indium gallium oxide (amorphous, 1 In per 5 Ga), O atom (bonded to 3 Ga; 2.83 Å from the defect) at interstitial H (charge -1; as a hydroxyl; nearest metals Ga at 2.2 Å, Ga at 2.3 Å, In at 2.7 Å, Ga at 3.3 Å and Ga at 3.6 Å); LAK on r2SCAN geometries (remark: such values missed their lab check; a learned potential made the glass; the structure isn't a minimum in HSE06; it may ionize in a larger cell; metals trap two of the electrons, and in HSE06 such forms are almost never as stable as charge +1); nuclear quadrupole coupling constant C_Q of ¹⁷O: 5.86 MHz
amorphous carbon-doped silicon oxide (SiCOH) with a methyl/Si molar ratio of one third (represented by Si30C10O55H30), reaction Si-CH3 + CH3OH → Si-OCH3 + CH4 of one molecule with one Si-CH3 bond, for one representative 1.84 Å Si–C bond, attacked Si coordinated by 3 O and 1 C, leaving C by 3 H and 1 Si, at 109°, 111° and 112° to the breaking bond; transition-state theory on r2SCAN+rVV10 (remark: not checked against measurements; the glass is a bond-switching model; no tunnelling or back reaction); log10 of the frequency factor in s⁻¹ at 25 °C, zero-point term included: 14.6; log10 of the reaction rate constant k in s⁻¹ at 400 °C, starting from the molecular precursor state beside the bond: -1.1; log₁₀ k_eff (effective rate per bond in s⁻¹, equilibrium with 1 bar gas, 400 °C): -6.9; log10 of the frequency factor in s⁻¹ at 400 °C, zero-point term included: 13.4; log10 of the reaction rate constant k in s⁻¹ at 900 °C, starting from the molecular precursor state beside the bond: 4.8; log₁₀ k_eff (effective rate per bond in s⁻¹, equilibrium with 1 bar gas, 900 °C): -1.9
aluminum nitride (AlN), C_N-O_N, charge -1, spin 1/2, about Cs symmetry, nucleus: Al with 4 N at 1.86 to 1.91 Å, 3.11 Å from the atom with the most spin, mean of 2 alike; r2SCAN on HSE06 geometries (remark: this charge is never the stable one); e²qQ/h of ²⁷Al: -3.22 MHz; Voronoi spin population of the atom: 0.011 electrons
orthorhombic Si2CN4 (space group Aea2), Ru_C; r2SCAN with HSE06 band edges; ZPL (e⁻ capture at q = 0): 3.06 eV; reorganisation energy λ for electron capture by a centre of charge 0: 1.61 eV; mean phonon energy E_ph for capture of an electron by the 0 charge state: 50 meV; lower bound to the Huang-Rhys S factor for electron capture at a centre in charge state 0: 32.1; classical CC-diagram barrier to nonradiative electron trapping by a defect of charge 0: 0.33 eV; emission FWHM at 300 K for electron capture in charge state 0: 0.77 eV
Ti adatom at a close-packed Ag(100) step; transition-state theory on RPBE with r2SCAN+rVV10's prefactor (remark: the same calculation in r2SCAN+rVV10 missed its lab check on barriers; the adatom is metastable, as it's lower once it enters or rearranges the surface); jump rate per path over the step edge to the lower terrace at 25 °C: 0.071 s⁻¹; jump rate per path over the step edge to the lower terrace at 100 °C: 44 s⁻¹; jump rate per path over the step edge to the lower terrace at 250 °C: 66000 s⁻¹; jump rate per path over the step edge to the lower terrace at 400 °C: 3.8e+06 s⁻¹
indium phosphide (InP), C_P-C_P, charge +2, Cs symmetry, local vibrational mode: the 3rd highest of 5, in a phonon gap; r2SCAN meta-GGA (remark: its lab check passed, but had no case like this; less sure, as it changed much with one k-point); harmonic frequency ω: 219 cm⁻¹; harmonic frequency with both ¹²C atoms of the defect replaced by ¹³C: 211 cm⁻¹
gas-phase insertion TaH3Cp2 + GeH2 → TaH2(GeH3)Cp2; ωB97X-D3(BJ); net atomic charge of Ta in the product from Hirshfeld population analysis: 0.25 e; net atomic charge of Ge in the product from Hirshfeld population analysis: 0.07 e
ordered Hf0.5Zr0.5O2 (space group Pc), Al_Hf-Ti_Hf, polar orthorhombic phase, Hf and Zr in alternate (001) planes, charge 0, spin 1/2, about C1 symmetry, nucleus: O with 1 Al at 2.02 Å, 1 Hf at 2.05 Å, 1 Zr at 2.19 Å and 1 O at 2.26 Å, 2.26 Å from the atom with the most spin; r2SCAN on HSE06 geometries (remark: a lower, rearranged state exists); ¹⁷O nuclear quadrupole coupling e²Qq/h: -2.93 MHz; Voronoi spin population of the atom: 0.249 electrons
Ir(111), with a quarter layer of O in fcc hollows (2×2), P atom (bonded to 3 Cl, and to Ir of the surface) of intact adsorbed PCl3, coverage 0.98 per nm²; r2SCAN ΔSCF on r2SCAN+rVV10 geometries (remark: its lab check passed, but had no case like this; at best metastable, as a reacted form is lower); E_B(P 2p3/2) (E_F = 0, calibrated to one experimental line): 132.38 eV
polar orthorhombic ZrO2 (space group Pca2_1) with 3.12% of the cations replaced by Ge and 3.12% by Ti, fully relaxed, one Zr30GeTiO64 SQS, uniform switching through the tetragonal P4_2/nmc structure; r2SCAN meta-GGA (remark: the same calculation in r2SCAN+rVV10 missed its lab check; real films switch at far lower fields); intrinsic coercive field for forward switching, from the steepest slope of the energy path: 7.4 MV/cm; E_c,int from the path's maximum slope, backward direction: 7.4 MV/cm
rearranged form of amorphous Si3N4 with NH2 and NH, then modified (added HCl: 3.4 per nm²), recoil ejection of SiCl(NH2) from the surface, kick along the outward normal to the group SiCl(NH2) as a whole, which has 2 Si-N bonds to the surface and whose Si lies 1.89 Å below the highest atom, 1.16 nm² cell at 0 K, one trajectory after a recoil of 17.62 eV; r2SCAN molecular dynamics (remark: a learned potential made the glass); potential energy change ΔV at 92.47 fs along the trajectory: 11.14 eV; potential energy change ΔV at 110.47 fs along the trajectory: 11.20 eV; potential energy change ΔV at 127.6 fs along the trajectory: 9.61 eV
polar orthorhombic (space group No. 29) HfO2 with Ca on 3.12% of cation sites, compensating V_O on 1.56% and uncompensated V_O on 3.12% of O sites, zero stress, single Hf31CaO61 SQS, single domain, axis 1 ∥ long axis, axis 3 ∥ P (fluorite reference); r2SCAN+rVV10 (remark: not checked against measurements); stress-form piezoelectric constant (e33): -1.49 C/m2; stress-form piezoelectric constant (e31): -1.28 C/m2; stress-form piezoelectric constant (e32): -1.35 C/m2; stress-form piezoelectric constant (e15): -0.19 C/m2; stress-form piezoelectric constant (e24): 0.56 C/m2
3C-SiC (space group F-43m), B on C's site next to interstitial H, 3C polytype, charge +1, spin 1/2, about C2v symmetry; PBEsol on HSE06 geometries (remark: probably depends on the cell's size); summed spin population Σρ(B): 0.14 electrons; summed spin population Σρ(C): 0.70 electrons; summed spin population Σρ(H): 0.01 electrons; summed spin population Σρ(Si): 0.15 electrons
TiSi2O6 glass, one Cl2 molecule, at one cell's bottleneck, in a ring of 4 Ti, 5 Si and 9 O atoms, centred 1.96 Å from the nearest atom of the undisturbed glass, closest contact Cl to O 2.65 Å; transition-state theory on r2SCAN+rVV10 (remark: not checked against measurements; a learned potential made the glass; may hold only below about 10^3 Pa; for the intact gas, which may also react with the glass; uncertain by an order of magnitude or more; a real film may be far more permeable); log_10 of the 25 °C dilute-gas permeability through that cell, expressed in mol s⁻¹ m⁻¹ Pa⁻¹: -47.2
hydroxylated monoclinic HfO2(-111), with 2.3 terminal OH and 2.3 bridging OH per nm², C atom (in C4H13N2OZr; bonded to 3 H and N; one of 4 alike) of the adsorbed product of the step O-Zr(NMe2)3* + H2O → O-Zr(NMe2)2(OH)* + HNMe2 (earlier: Zr(NMe2)4 binds at O-H and loses NMe2 as HNMe2), coverage 0.76 per nm²; HSE06 ΔSCF on r2SCAN+rVV10 geometries (remark: its lab check passed, but had no case like this; the product may have lower forms); E_B(C 1s) (adsorbate-free surface E_vac = 0, calibrated to one experimental line): 290.33 eV
CH3CH2OH* → CH2CH2OH* + H* step on rhodium(111) carrying 2.5 preadsorbed N,N'-dimethylacetamidinate (Me-amd) ligands per nm², 1.57 nm² cell, Me-amd: N,N'-dimethylacetamidinate; rev-vdW-DF2 (remark: this method missed its lab check on clean surfaces' barriers); E_a from the adsorbed reactant: 0.87 eV; E_a of the reverse step, with the products adsorbed apart as the reference: 0.70 eV